ordered InTe0.5S0.5 in No. 46
functional: HISS
harmonic mean of the directional hole effective masses: 0.322 m_e

Ba2Al3GaSe8 in No. 6
functional: r2SCAN
harmonic mean of the directional hole effective masses: 0.857 m_e
Voigt–Reuss–Hill shear modulus: 17.76 GPa
Hill-averaged Young's modulus: 44.60 GPa
mixing enthalpy with respect to Cccm BaGa2Se4 and Cccm BaAl2Se4: 0.896 meV/atom
ν (Hill average): 0.256
polycrystalline longitudinal sound velocity: 3.554 km/s

rhombohedral LaGaO3 in No. 167
functional: LDA
harmonic mean of the directional hole effective masses: 1.290 m_e

CdMn2Br6 in No. 162, isolated sheet, 2-layer stack
functional: HISS
remark: doubtful
harmonic mean of the directional hole effective masses: 0.801 m_e

CuI2Br in No. 11
functional: r2SCAN
harmonic mean of the directional hole effective masses: 1.385 m_e
Voigt–Reuss–Hill shear modulus: 8.66 GPa
Hill-averaged Young's modulus: 21.88 GPa
ν (Hill average): 0.263
polycrystalline longitudinal sound velocity: 2.312 km/s
polycrystalline shear wave velocity: 1.310 km/s

In8Ga4Sb5P7 in No. 5
functional: r2SCAN
harmonic mean of the directional hole effective masses: 0.085 m_e
mixing enthalpy with respect to P-4m2 In2GaP3 and P-4m2 In2GaSb3: 50.60 meV/atom

SnGeHf2Br12 in No. 12
functional: PBEsol
remark: doubtful
harmonic mean of the directional hole effective masses: 0.460 m_e

Ag4In4Se3S5 in No. 1
functional: WC
harmonic mean of the directional hole effective masses: 0.214 m_e

SiAsS in No. 2
functional: HLE17
harmonic mean of the directional hole effective masses: 1.433 m_e

NaIBr2 in No. 194
functional: SCAN+rVV10
harmonic mean of the directional hole effective masses: 1.575 m_e

ScBiGa4Al2N8 in No. 6
functional: r2SCAN
harmonic mean of the directional hole effective masses: 0.824 m_e
median photon energy of the optical transitions: 6.252 eV
mixing enthalpy with respect to Ama2 BiGa2AlN4 and Ama2 ScGa2AlN4: 11.87 meV/atom

AlPSiS in No. 156
functional: rVV10
harmonic mean of the directional hole effective masses: 0.466 m_e
Voigt–Reuss–Hill shear modulus: 21.82 GPa
Hill-averaged Young's modulus: 54.91 GPa
C11: 135.6 GPa
C12: 30.47 GPa

Sr8Te3SeH8 in No. 12
functional: HSE06
remark: doubtful
harmonic mean of the directional hole effective masses: 0.631 m_e

CoPTe in No. 198
functional: mTASK
harmonic mean of the directional hole effective masses: 0.324 m_e

CaMgW2O8 in No. 82
functional: PBEsol
remark: doubtful
harmonic mean of the directional hole effective masses: 1.923 m_e

TeSe2O6 in No. 14
functional: mBEEF
harmonic mean of the directional hole effective masses: 0.465 m_e
median photon energy of the optical transitions: 5.668 eV